DFT results

Q: What does r2SCAN+rVV10 give for single W atom on freestanding 1T-HfS₂ monolayer with two S vacancies at nearest sites on opposite faces (adsorbed state, relaxed) (remark: the spin state depends on the k-mesh)?
A: The Hirshfeld spin population of W, N↑ − N↓ is 0.00 Bohr magnetons and the M_tot is 0 Bohr magnetons.

Task: estimate the harmonic transition-state theory on r2SCAN+rVV10//rev-vdW-DF2 result for the reaction SiF* + H* → HF* + Si* on Mo/Si-terminated tetragonal MoSi2(110) (remark: the same calculation in rev-vdW-DF2 missed its lab check on barriers; a lower path, on which other bonds change too, may exist).
Answer: log₁₀(k_1/s⁻¹), forward step, per site with θ = 1 for each adsorbed reactant, T = 200 °C -10.3, log₁₀(k_1/s⁻¹), forward step, per site with θ = 1 for each adsorbed reactant, T = 300 °C -6.3, log₁₀(k_1/s⁻¹), forward step, per site with θ = 1 for each adsorbed reactant, T = 400 °C -3.4 and log10 of the backward rate constant in site⁻¹ s⁻¹ at 300 °C and unit coverages 3.7